DFT results

| crystal | space group | case | functional | remark | substitution energy E_sub [eV] |
|---|---|---|---|---|---|
| rhombohedral In3GaAs4 | R3m | lead at the gallium position, substituted fraction x = 1/4 | LDA | doubtful: it includes the strain energy of another functional's geometry | 1.09 |